First-principles data

rhombohedral Ga$_{2}$Al$_{5}$P$_{4}$Sb$_{3}$ (No. 160) was studied in r2SCAN+SOC (remark: doubtful: it includes the strain energy of another functional's geometry), where its formation energy from the elements equals -0.42 eV/atom. orthorhombic Zn$_{2}$N (No. 58) was studied in revTPSS, where its computed E$_{gap}$ equals 0.00 eV.